First-principles data

## M-phase (P21/c) HfO2 (-111) film with 6 layers of metal ions and vacuum on both sides, 1 substitutional Mg (Hf site, second cation layer) and 1 V_O per 44 Å² supercell, clean slab
r2SCAN on r2SCAN+rVV10 geometries results
remark: not checked against measurements; includes a move of the O vacancy to the surface
solution energy (taking up rock-salt MgO and giving off monoclinic HfO2): 1.377 eV per Mg
change on doping in the vacuum-level step (face near the dopants minus far face): -0.76 eV

## unsupported 8-cation-layer slab model of the (01-12) surface of α-Al2O3 (corundum, R-3c), Miller indices w.r.t. a = 4.8, b = 4.8, c = 13.0 Å, 2 by 2 supercell, clean, 1 V_O and 2 Mg_Al per 97 Å², subsurface dopants (cation layer 2)
r2SCAN on r2SCAN+rVV10 geometries results
remark: not checked against measurements; includes a move of the O vacancy to the surface
solution energy (taking up rock-salt MgO and giving off corundum): 0.657 eV per Mg
change on doping in the vacuum-level step (face near the dopants minus far face): -0.19 eV